Computed values

Calculations on a (100)-oriented SrPdCuAsSb surface [P4/nmm] (4.5 Å thick) with PET-OMat-S (machine-learned potential) yield a surface energy of 0.55 J/m2.

With optB86b-vdW, we obtain for a (110)-oriented SrRh2SiGe surface [P4/nmm] (4.2 Å thick) (remark: doubtful: it includes the strain energy of another functional's geometry) a surface energy of 1.30 J/m2.

Calculations on a (110)-oriented Pd5Zn6 surface [C2/m] (10.5 Å thick) with HISS (remark: doubtful: it includes the strain energy of another functional's geometry) yield a surface energy of 1.23 J/m2.

With r2SCAN+SOC, we obtain for a (100)-oriented BaRhPtIn2 surface [P4/nmm] (9.3 Å thick) (remark: doubtful: it includes the strain energy of another functional's geometry) a surface energy of 0.87 J/m2.

Calculations on a (11-20)-oriented Pb2SeTe surface [R3m] (4.3 Å thick) with r²SCAN yield a surface energy of 0.26 J/m2.

Calculations on a (11-20)-oriented SrSnS3 surface [R-3] (13.6 Å thick) with r2SCAN+rVV10 yield a surface energy of 0.46 J/m2.

With r²SCAN, we obtain for a (110)-oriented Y3AgCu2 surface [P4/mmm] (9.8 Å thick) a surface energy of 1.12 J/m2.

Calculations on a (0001)-oriented MnFe4 surface [R-3m] (12.1 Å thick) with r²SCAN yield a surface energy of 2.88 J/m2.

With r²SCAN, we obtain for a (100)-oriented Sr3Cu2Ga7 surface [C2/m] (9.1 Å thick) a surface energy of 0.76 J/m2.

Calculations on a (10-10)-oriented tantalum hemicarbide surface [P-31m] (10.9 Å thick) with HSE06 (remark: doubtful: it includes the strain energy of another functional's geometry) yield a surface energy of 3.60 J/m2.

With PBEsol+U, we obtain for the (101) surface of AmOCl [P4/nmm] (13.6 Å film) (remark: doubtful: it includes the strain energy of another functional's geometry) a surface energy of 0.91 J/m2.

Calculations on the (100) surface of BaMn2Ge2 [I4/mmm] (6.0 Å film) with HSEsol (remark: doubtful: it includes the strain energy of another functional's geometry) yield a surface energy of 1.32 J/m2.

With HSE06, we obtain for a (010)-oriented Zr2Mo3Si4 surface [P21/c] (6.7 Å thick) (remark: doubtful: it includes the strain energy of another functional's geometry) a surface energy of 2.42 J/m2.

Calculations on a (311)-oriented fluorite protactinium dioxide surface (8.1 Å thick) with optB86b-vdW (remark: doubtful: it includes the strain energy of another functional's geometry) yield a surface energy of 2.09 J/m2.

With r2SCAN+D3(BJ)-ATM, we obtain for the (110) surface of Sr2Ca2In2N [I41/amd] (5.5 Å film) (remark: doubtful: it includes the strain energy of another functional's geometry) a surface energy of 0.95 J/m2.

With LDA, we obtain for the (10-11) surface of Hf3N2 [R-3c] (4.6 Å film) (remark: doubtful: it includes the strain energy of another functional's geometry) a surface energy of 2.74 J/m2.

With r²SCAN, we obtain for a (0001)-oriented Pt4B surface [R-3m] (21.0 Å thick) a surface energy of 1.36 J/m2.

Calculations on a (010)-oriented MgMnBi2S4Cl2 surface [C2/m] (3.8 Å thick) with PBEsol (remark: not the ground state) yield a surface energy of 0.30 J/m2.

Calculations on the (100) surface of U2Pt2In [P42/mnm] (11.1 Å film) with r²SCAN (remark: doubtful: it includes the strain energy of another functional's geometry) yield a surface energy of 1.54 J/m2.

Calculations on a (100)-oriented BaPtGa surface [P4/nmm] (9.3 Å thick) with SevenNet-l3i5 (machine-learned potential) yield a surface energy of 0.52 J/m2.

With HISS, we obtain for the (110) surface of SrO2 [Immm] (9.1 Å film) (remark: doubtful: it includes the strain energy of another functional's geometry) a surface energy of 0.48 J/m2.

With r²SCAN, we obtain for a (100)-oriented ZnAl surface [P4/nmm] (9.8 Å thick) a surface energy of 0.91 J/m2.

With PBEsol, we obtain for a (10-10)-oriented Sn3BiTe4 surface [R-3m] (5.3 Å thick) a surface energy of 0.25 J/m2.

With HSE06, we obtain for a (110)-oriented aluminium vanadate surface [Cmcm] (9.1 Å thick) a surface energy of 1.49 J/m2.

Calculations on the (10-10) surface of Hf2Fe3Sn [P63/mmc] (13.1 Å film) with PET-OMat-S (machine-learned potential) yield a surface energy of 2.25 J/m2.

With HSE06, we obtain for a (110)-oriented Co5GeSi4 surface [P4/m] (9.1 Å thick) (remark: doubtful: it includes the strain energy of another functional's geometry) a surface energy of 1.21 J/m2.

Calculations on a (11-20)-oriented EuAl2Ge2 surface [P-3m1] (4.2 Å thick) with HSE12 (remark: doubtful: it includes the strain energy of another functional's geometry) yield a surface energy of 0.86 J/m2.

Calculations on a (101)-oriented NiAlNO surface [P4/nmm] (15.6 Å thick) with r²SCAN yield a surface energy of 0.78 J/m2.

Calculations on a (11-20)-oriented BaRh2In surface [R-3m] (4.6 Å thick) with PBEsol yield a surface energy of 1.05 J/m2.

With HSE06, we obtain for a (010)-oriented NaAuSe2 surface [P21/c] (16.7 Å thick) a surface energy of 0.70 J/m2.

With r2SCAN+SOC, we obtain for a (010)-oriented In2Al3P4Sb surface [Cm] (4.1 Å thick) (remark: doubtful: it includes the strain energy of another functional's geometry) a surface energy of 0.60 J/m2.

Calculations on a (100)-oriented Zr5Cu2Al surface [I4/mmm] (8.6 Å thick) with PBEsol yield a surface energy of 1.80 J/m2.